Simulation summary

Within GGA-PBEsol, IrO2 (space group Pa-3) is found to have an isotropic Poisson ratio (VRH) of 0.300, a speed of sound (longitudinal, polycrystalline) of 6.433 km s⁻¹, a transverse elastic wave velocity in the polycrystal of 3.440 km s⁻¹ and a θD from the mean sound velocity of 537.0 K.

Ti3VC2As2 (space group P3m1) was studied in GGA-PBEsol (remark: without LO-TO splitting), where its highest-frequency Γ mode without LO–TO splitting equals 637 cm⁻¹.